At the r2SCAN+rVV10 level, the Bi3SbO7 (110) surface (#2) shows a semilocal electron affinity of 1.87 eV and a semilocal ionisation energy of 4.73 eV.
According to r2SCAN+rVV10, the ZnBiO3 (11-20) surface (#146) (remark: from the mean of two faces 0.4 eV apart) has a semilocal electron affinity of 5.15 eV and a semilocal ionisation energy of 5.95 eV.
According to r2SCAN+rVV10, the WLuO4 (11-1) surface (#13) has a semilocal electron affinity of 3.79 eV and a semilocal ionisation energy of 4.25 eV.
According to r2SCAN+rVV10, the (100) surface of ZnSc2O4 (Fd-3m) has a semilocal electron affinity of 2.30 eV and a semilocal ionisation energy of 5.95 eV.
At the r2SCAN+rVV10 level, the (110) surface of ZnFeSi2O6 (C2/c) (remark: about 0.8 eV less on a face of like energy) shows a semilocal electron affinity of 3.92 eV and a semilocal ionisation energy of 4.82 eV.
According to r2SCAN+rVV10, the ZnNdPO (0001) surface (#166) (remark: 4f levels left out) has a semilocal electron affinity of 3.28 eV and a semilocal ionisation energy of 4.74 eV.
According to r2SCAN+rVV10, the yttrium sesquibromide (20-1) surface (#12) has a semilocal electron affinity of 3.04 eV and a semilocal ionisation energy of 3.85 eV.
According to r2SCAN+rVV10, the ScY5N6 (131) surface (#12) has a semilocal electron affinity of 2.97 eV and a semilocal ionisation energy of 3.47 eV.